Computed values

Calculations on AlGaO3 [#161] with LDA yield a reciprocal of the direction-averaged inverse hole effective mass of 1.452 m0.

Calculations on a F atom occupying an O lattice site (site 4 of 8) in SnGeSi2O8 [#6] (dopant: F, 6.25%) with SCAN yield a theoretical widest gap in the density of states around E_F of 2.466 eV and a theoretical HOMO-LUMO gap of 0.000 eV.

Calculations on a neutral interstitial Li atom in W2Mo2SSe7 [#8] (24-atom simulation cell) with PBE+D3(BJ) yield a maximum atomic displacement in the host lattice of 0.107 Å.

With r2SCAN, we obtain for rhombohedral lithium niobate (11-20) [#161] (7.7 Å slab) a nearest-neighbor distance averaged over all atoms of 1.876 Å, a film thickness measured between the outermost atomic centers of 7.915 Å and a separation of the closest pair of atoms of 1.758 Å.

With LDA, we obtain for alpha-tin (0 0 1) [#227] (9.8 Å film with H-terminated surfaces) an IP of 4.87 eV.

With r2SCAN, we obtain for ZrW6 [#69] an electronic density of states near the Fermi level (within about 0.4 eV) of 0.526 states/eV per atom.

Calculations on CuAu-ordered Al0.5Ga0.5N with PBE yield an average volume per atom of 11.2 Å³ per atom.

With PBE, we obtain for NaYBi (1 0 0) [#139] (6.7 Å slab) a surface energy of 0.74 J/m2.